First-principles data

crystal	space group	functional	formation energy from the elements [eV atom⁻¹]
CaAu4Cd2	I4/mmm	r²SCAN	-0.50
CuHg2InS4	I-4	HSE06	-0.44
Cd2ZnS3	Imm2	r2SCAN+rVV10	-0.84
ZnV13O18	P1	r2SCAN+U	-2.28
Li4NH	I41/a	HSE06	-0.40
La2Co2AlC	Immm	r²SCAN	-0.31
Mg3ScO4	Cmmm	r²SCAN	-2.87
β-Mn2V2O7	-	r2SCAN+U	-2.33
Li3Mg2Sn3	C2/m	r2SCAN+rVV10	-0.24
TmCrB4	Pbam	r²SCAN	-0.75
Ba4ZrO6	R-3c	r²SCAN	-3.11
Li2FeF6	P42/mnm	r²SCAN	-2.68